compound  symmetry  case  method  remark  result
orthorhombic PdV  Pmma, orthorhombic  -  rev-vdW-DF2  -  lowest ω_opt(Γ) (< 0 if imaginary) 73.23 cm-1
Pt6Zn2N  P4/mmm  -  DFT-PBEsol  -  lowest ω_opt(Γ) (< 0 if imaginary) 18.70 cm-1
trigonal Zn2Ag2ZrSr  P-3m1, trigonal  -  hybrid DFT (HSE06)  -  lowest ω_opt(Γ) (< 0 if imaginary) 71.49 cm-1
hexagonal SnCuLa3Se7  P63, hexagonal  +1.2% (0001) biaxial strain  DFT (r2SCAN)  -  lowest ω_opt(Γ) (< 0 if imaginary) 40.12 cm-1; direction-averaged optical dielectric constant 7.929; long-wavelength refractive index n_∞ averaged over polarisation directions 2.816
ScZr4Cd  Cmmm  -  DFT (r2SCAN)  doubtful: it relaxed to a cell whose proportions differ from the given one's by over 8%  lowest ω_opt(Γ) (< 0 if imaginary) 65.21 cm-1
rhombohedral ordered In0.6Ga0.4As  R3m, rhombohedral  +3% (0001) biaxial strain  DFT-PBEsol  -  lowest ω_opt(Γ) (< 0 if imaginary) 33.04 cm-1
tetragonal Ga2InP3  I-4m2, tetragonal  +2.4% (001) biaxial strain  PET-OMat-S (machine-learned potential)  -  lowest ω_opt(Γ) (< 0 if imaginary) 75.95 cm-1; κ_l,avg (300 K) 40.05 W/m-K; 300 K lattice thermal conductivity (LTC) transverse to the c axis 45.85 W/m-K; isotropic average of the lattice thermal conductivity tensor at room temperature in the absence of isotopic disorder 41.37 W/m-K
triclinic AuSeCl  P-1, triclinic  at the lattice parameters of AuSCl  r2SCAN+D3(BJ)  -  lowest ω_opt(Γ) (< 0 if imaginary) 49.48 cm-1
tetragonal BiYO2I2  P4mm, tetragonal  +2% (001) biaxial strain  rVV10  -  lowest ω_opt(Γ) (< 0 if imaginary) 37.96 cm-1
monoclinic Pb2AgBr5  C2/c, monoclinic  under 1 GPa  DFT (r2SCAN)  -  lowest ω_opt(Γ) (< 0 if imaginary) 25.98 cm-1; direction-averaged optical dielectric constant 5.613; long-wavelength refractive index n_∞ averaged over polarisation directions 2.369
rhombohedral CrBaF6  R-3m, rhombohedral  under 8 GPa  DFT (r2SCAN)  doubtful: the run may have ended in a false, metastable or unconverged electronic or spin state  lowest ω_opt(Γ) (< 0 if imaginary) -669.9 cm-1
tetragonal In2SSe2  I41md, tetragonal  -  DFT (r2SCAN)  -  lowest ω_opt(Γ) (< 0 if imaginary) 35.75 cm-1; κ_l,avg (300 K) 1.626 W/m-K; 300 K lattice thermal conductivity (LTC) transverse to the c axis 1.710 W/m-K; isotropic average of the lattice thermal conductivity tensor at room temperature in the absence of isotopic disorder 1.631 W/m-K
CuSiAsO  R3m  -  DFT-PBEsol  -  lowest ω_opt(Γ) (< 0 if imaginary) 26.29 cm-1
rhombohedral ZrTe2 (zirconium ditelluride)  R-3m, rhombohedral  -0.5% (0001) biaxial strain  BEEF-vdW  -  lowest ω_opt(Γ) (< 0 if imaginary) 94.25 cm-1
orthorhombic Al5NbTi2  Pmmm, orthorhombic  -  MACE-MPA-0 (machine-learned potential)  -  lowest ω_opt(Γ) (< 0 if imaginary) 147.2 cm-1
triclinic Au2HPS4  P1, triclinic  -  DFT (r2SCAN)  -  lowest ω_opt(Γ) (< 0 if imaginary) 45.22 cm-1; direction-averaged optical dielectric constant 4.831; long-wavelength refractive index n_∞ averaged over polarisation directions 2.198
HfTi2ZrN4  P3m1  -  DFT-PBEsol  -  lowest ω_opt(Γ) (< 0 if imaginary) 115.2 cm-1; phonon-limited basal-plane resistivity at room temperature 34.02 micro-ohm cm; ρ_c (phonon-limited, 300 K) 10.06 micro-ohm cm; dimensionless electron–phonon coupling λ_el-ph 0.398; average distance an electron travels between collisions at room temperature 7.362 nm
hexagonal TiBaAs2  P63/mmc, hexagonal  (0001)-plane biaxial strain: +3.6%, cell clamped out of plane  DFT (r2SCAN)  -  lowest ω_opt(Γ) (< 0 if imaginary) 57.96 cm-1
rhombohedral NbLiSe3  R3c, rhombohedral  -  DFT (r2SCAN)  -  lowest ω_opt(Γ) (< 0 if imaginary) 51.54 cm-1
orthorhombic GaInO3  Cmc21, orthorhombic  -  PET-MAD-S 1.6+D3(BJ) (machine-learned potential)  -  lowest ω_opt(Γ) (< 0 if imaginary) 71.33 cm-1
LaNi2Si  R-3m  -  DFT-PBEsol  -  lowest ω_opt(Γ) (< 0 if imaginary) 91.07 cm-1
tetragonal Co6TaHfSc4  I4/mmm, tetragonal  -  SevenNet-0 (machine-learned potential)  -  lowest ω_opt(Γ) (< 0 if imaginary) 44.66 cm-1
CaReF6  R-3  +2% biaxial strain in the (11-20) plane  DFT-PBEsol  -  lowest ω_opt(Γ) (< 0 if imaginary) 22.99 cm-1
orthorhombic Bi3AuCu2Ca6  Immm, orthorhombic  -  DFT (r2SCAN)  -  lowest ω_opt(Γ) (< 0 if imaginary) 34.10 cm-1